PBEsol predicts that the (010) surface of TaNbAl6 (C2/m) (9.6 Å film) has a surface energy per unit area of 2.17 J/m².
HSEsol predicts that chalcopyrite LiGaTe2 (I-42d) has a theoretical bandgap energy of 2.29 eV. In the lab, it shows a band gap of 2.31 eV (chalcopyrite).
PBEsol gives Al_In^{0} (site 3 of 3) in trigonal In3Ga2AlP6 (P3m1) (36 atoms/cell) a theoretical HOMO-LUMO gap of 0.756 eV.
r2SCAN predicts that a sheet of Si4H (H → Br in the outermost H layer) has an E_vac − E_VBM of 5.53 eV.